Computed values

Formula  Space group  System  Method  Remark  Result
IrAl  Pm-3m  (100)-oriented surface, outer planes as cut: Ir/Al/Ir/Al at depths of 0.0/1.5/3.0/4.5 Å  r2SCAN+rVV10//rev-vdW-DF2  not checked against measurements  surface energy σ (at mid-range chemical potentials) 3.94 J m-2
interstitial O in amorphous In-Zn oxide (In:Zn = 5:1)  -  at a site where it rests at charge 0 as a peroxide ion, with O bonded to In at 2.11 Å, In at 2.27 Å, and O bonded to Zn at 2.15 Å, In at 2.23 Å, In at 2.23 Å  hybrid DFT (HSE06)  a learned potential made the glass; not checked against measurements, and a related check on crystals missed; one site in one model  (0/2-) level relative to the valence band maximum 1.62 eV
porous organosilicate glass (SiCOH) with two methyl groups to three Si (modelled as Si27C18O45H54)  -  one Xe atom, at one cell's bottleneck, centred 2.54 Å from the nearest atom of the undisturbed glass, closest contact Xe to H 2.84 Å, at the transition state  r2SCAN+rVV10  the glass is a bond-switching model  q_Bader(Xe) 0.03 e; largest shift in position of a host atom 0.80 angstrom; strain energy of the glass network 0.14 eV
t-phase HfO2 (P42/nmc) doped with 6.25% Nb (cation-site basis) and 3.12% N (anion-site basis)  -  fully relaxed Hf30Nb2O62N2 supercell, one special quasi-random structure  DFT-PBEsol  not checked against measurements; the tetragonal cell is distorted, and is tetragonal only on average; the cell is held, and may deform if free  average ion-clamped dielectric constant ε∞ 5.33
indium gallium zinc oxide (InGaZnO4)  P2/m  Ir-for-Ga substitution (Ir_Ga), Ga and Zn ordered in rows, charge +1, spin 1/2, about Cs symmetry, nucleus: O with 1 Ir at 2.01 Å and 3 In at 2.21 to 2.29 Å, 2.01 Å from the atom with the most spin  r2SCAN on HSE06 geometries  in a test radical the isotropic part was over 25% off the all-electron value  isotropic part of the ¹⁷O hyperfine tensor -2.65 MHz; A_dip(¹⁷O) (A∥ = A_iso + 2A_dip) -1.33 MHz
In2Bi  P63/mmc  r2SCAN structure  hybrid DFT (HSE06)  without dispersion, so weakly bound layers or chains may lie too far apart  ballistic-limit conductance per cross-sectional area, current crossing the (0001) plane 0.520 ×10¹⁵ S/m²; ballistic-limit conductance per cross-sectional area, current crossing the (10-10) plane 0.524 ×10¹⁵ S/m²; ballistic-limit conductance per cross-sectional area, current crossing the (11-20) plane 0.550 ×10¹⁵ S/m²; ballistic-limit conductance per cross-sectional area, current crossing the (10-11) plane 0.564 ×10¹⁵ S/m²
trimethylsilylated α-cristobalite SiO2(101) (2.4 OSiMe3/nm², 2.4 OH/nm²)  -  surface Si atom (bonded to O and 2 C, and to O of the adsorbate; 1.4 Å below the adsorbate-free surface's top heavy atom) beside reacted EtCOOH (turned into C4H9O2 (with CH3 from the slab, on Si)), surface coverage 0.61 nm⁻²  HSE06 ΔSCF on r2SCAN+rVV10 geometries  its lab check passed, but had no case like this; one of several forms of this termination; other products may be lower  Si 2p3/2 binding energy (referenced to the vacuum level of the adsorbate-free surface, calibrated to one measured line) 106.17 eV; Si 2p3/2 relative binding energy (substrate line set to zero) -1.69 eV
copper (Cu)  Fm-3m  Cu-site Cr at the (111) ESF  RPBE on r2SCAN geometries  not checked against measurements  segregation energy at the site closest to the fault plane (negative = bound) -0.006 eV
gaseous MoF3⁻  -  quintet, anion of: molybdenum trifluoride  B2GP-PLYP-D3(BJ)//ωB97X-D3(BJ)  the singlet is spin-contaminated, so the true gap may differ much; a ground state's spin is unsure  electronic energy of the S = 0 state relative to the S = 2 state 0.55 eV
one Au atom on unsupported monolayer h-BN with a di-vacancy defect  -  -  rev-vdW-DF2 on r2SCAN+rVV10 geometries  the same calculation in r2SCAN+rVV10 missed its lab check  E_bind at the most favourable binding site, free-atom reference, positive when bound 5.56 eV; ETS − E_free atom for penetration through the sheet -5.40 eV; energy relative to an adatom on the pristine sheet at its deepest site -5.19 eV; transition-state energy for passing through the sheet, relative to an adatom on the pristine sheet -5.03 eV
gas-phase protolysis CoCp(CO)2 + HCOOH → Co(HCOO)(CO)2 + CpH  -  -  transition-state theory with Eckart tunneling on r2SCAN-D4//ωB97X-D3(BJ)  the same calculation in ωB97M-V missed its lab check on rates; needs a change of spin, so may be far slower  log10 k (k in cm³ molecule⁻¹ s⁻¹, 100 °C, triplet path, high-pressure limit) -25.6; log10 k (k in cm³ molecule⁻¹ s⁻¹, 200 °C, triplet path, high-pressure limit) -23.0; log10 k (k in cm³ molecule⁻¹ s⁻¹, 300 °C, triplet path, high-pressure limit) -21.3; log10 k (k in cm³ molecule⁻¹ s⁻¹, 400 °C, triplet path, high-pressure limit) -20.1
BHCl(a) → BCl(a) + H(a) on the Co(0001) facet  -  -  r2SCAN+rVV10//rev-vdW-DF2  not checked against measurements  ΔEr (each adsorbed species calculated separately) -0.21 eV
Rh–ring bond cleavage in adsorbed Rh(cyclo[CCH2CH2CHCHCH2CH2CH]) on Rh(211), giving Rh* and cyclo[CCH2CH2CHCHCH2CH2CH]*  -  -  harmonic transition-state theory on RPBE//rev-vdW-DF2  DFT didn't follow the whole path; the saddle is mainly another motion than the bond's breaking  log10(kf/s⁻¹) at 200 °C -7.0; log10(kf/s⁻¹) at 300 °C -3.5; log10(kf/s⁻¹) at 400 °C -1.1; log10 of the reverse rate coefficient in s⁻¹ per surface site at 300 °C, for unit coverages of the reacting species -0.2
sinoite (disilicon dinitride oxide)  -  N-H pair (N_O–H_i), charge 0, atom: Si with 4 N at 1.71 to 1.73 Å, 1.7 Å from the defect  r2SCAN ΔSCF  such values missed their lab check; the frozen core may make Si's shifts 10 to 20% too large  change in silicon 2p binding energy from its perfect-crystal value -0.37 eV; initial-state Si 2p binding-energy shift with respect to the pristine crystal -0.28 eV; final-state relaxation contribution to the Si 2p BE shift from the perfect-lattice value -0.09 eV
a-Hf0.5Zr0.5O2/a-SiO2 interface with a nearby oxygen vacancy  -  1.2 Å into the amorphous Hf0.5Zr0.5O2 from interface 1, total charge +1, reaction: H in the O vacancy → the vacancy + H on a nearby anion  DFT (r2SCAN)  one path at one site in one model; not checked against measurements  Ea,fwd 3.00 eV; energy of the transition state relative to the final state 0.55 eV; reaction energy (negative = exothermic) 2.45 eV
CH3O overlayer on Ru(0001)  -  surface cell area 1.02 nm²  rev-vdW-DF2  -  mean formation energy per adsorbate at 8.8 per nm², referenced to CH4(g), H2O(g) and H2(g) 0.72 eV; mean formation energy per adsorbate at 9.8 per nm², referenced to CH4(g), H2O(g) and H2(g) 0.84 eV; mean formation energy per adsorbate at 10.8 per nm², referenced to CH4(g), H2O(g) and H2(g) 1.03 eV; mean formation energy per adsorbate at 11.8 per nm², referenced to CH4(g), H2O(g) and H2(g) 1.18 eV
the reaction MoOF3* → MoF3* + O* on Mo(110)  -  -  harmonic transition-state theory on RPBE//rev-vdW-DF2  the saddle has no imaginary mode on a rigid slab; an earlier saddle may be higher  log10(kf/s⁻¹) at 200 °C 8.1; log10(kf/s⁻¹) at 300 °C 8.9; log10(kf/s⁻¹) at 400 °C 9.5; log10 of the reverse rate coefficient in s⁻¹ per surface site at 300 °C, for unit coverages of the reacting species 5.7
a Si dangling bond (backed by three Si) near the interface of SiO2 on Si0.75Ge0.25(001) strained to Si  -  0.8 Å into the Si0.75Ge0.25 from interface 2, total charge +1, reaction: Si-H → bare Si + H in a nearby bond  HISS + transition-state theory with a kT/h prefactor  one path at one site in one model; the products have a lower arrangement; the same calculation in HSE06 missed its lab check  log10 of the backward rate constant in s⁻¹, including ZPE correction, at 125 °C 3.8; log10 of the backward rate constant in s⁻¹, including ZPE correction, at 400 °C 7.7
gallium monophosphide (GaP)  -  vanadium-for-Ga substitution, neutral charge state, spin moment 2 μB, defect density 1×10²⁰ cm⁻³  r2SCAN + T-matrix and Boltzmann transport  this method missed its lab check; leaves out scattering by the defect's spin or reorientation  average defect scattering rate of 0.5 THz phonons from the force-constant difference alone 0.0073 ns⁻¹; average defect scattering rate of 1 THz phonons from the force-constant difference alone 0.13 ns⁻¹; average defect scattering rate of 1.5 THz phonons from the force-constant difference alone 0.81 ns⁻¹; average defect scattering rate of 2 THz phonons from the force-constant difference alone 3.3 ns⁻¹; average defect scattering rate of 3 THz phonons from the force-constant difference alone 19 ns⁻¹
CH2NCH2/δ-Ni2Si(100) (Ni-terminated, axes b < a < c)  -  -  rev-vdW-DF2  -  shortest C-Ni distance (adsorbate C, surface Ni) 2.07 angstrom; shortest N-Ni distance (adsorbate N, surface Ni) 1.92 angstrom; C–H bond distance in the adsorbate 1.10 angstrom; r_max(C–N), adsorbate-internal bonds 1.39 angstrom
scandium-doped wurtzite AlN (16.7% of cation sites) with dopants only in alternate basal planes  -  unstrained Al40Sc8N48 supercell  r2SCAN+rVV10  -  volume per cation 21.92 Å3; c/a 1.578; average internal parameter u 0.3858
a vacancy of Pd in free-standing monolayer PdSe2 (pentagonal)  -  -  hybrid DFT (HSE06)  such sites, shapes and spins missed their lab check  net spin magnetic moment (q = -1) 1 μB; net spin magnetic moment (q = -2) 0.0 μB
[Ni(C6H5O7)(OH)(H2O)2]²⁻ in aqueous solution  -  octahedral, triplet, ligand bound by 1 alcohol OH and 2 carboxyl O, protonated at coordinated alcohol O; ligand, in any protonation state: citrate  ωB97M-V/SMD//B3LYP-D4 with no outer waters  -  smallest Ni–O_carboxyl WBI 0.17; highest Ni–O(carboxyl) Wiberg bond order 0.18; Wiberg bond order from Ni to the ligand's alcohol OH 0.15; WBI of the Ni–O(hydroxide) bond 0.27; smallest WBI between Ni and a coordinated water molecule 0.13; largest Ni–water Wiberg bond order 0.14
gas-phase reaction CClI⁻ → CI + Cl⁻  -  -  ωB97M-V//ωB97X-D3(BJ)  not checked against measurements  reaction energy for dissociation at 0 K 1.80 eV